{"compound": "BaPbBr4", "space_group": "P-1, no. 2", "method": "r2SCAN+rVV10", "density [g/cm³]": 5.31, "energy above competing phases [meV/atom]": 36, "cohesive energy [eV/atom]": 3.65}
{"compound": "Ba3Cd2O3S2", "space_group": "R3m, no. 160", "method": "DFT (r2SCAN)", "density [g/cm³]": 5.29, "energy above competing phases [meV/atom]": 20, "cohesive energy [eV/atom]": 4.32}
{"compound": "MgS2O7", "space_group": "P-1, no. 2", "method": "DFT (PBE)", "density [g/cm³]": 2.35, "energy above competing phases [meV/atom]": 8, "cohesive energy [eV/atom]": 4.58}
{"compound": "LiCuGa2Te4", "space_group": "I-42m, no. 121", "method": "r2SCAN+rVV10", "density [g/cm³]": 5.37, "energy above competing phases [meV/atom]": 23, "cohesive energy [eV/atom]": 3.22}